## tetragonal MnGaGe in P4/nmm
RPBE results
density of states within about 0.2 eV of the Fermi level: 0.528 states/eV per atom
spin polarisation near the Fermi level: 10.46 %
largest spin moment on one atom: 2.228 μB
experimental value: ordered moment = 1.66 μB (Cu2Sb type, for Mn, M(I) site)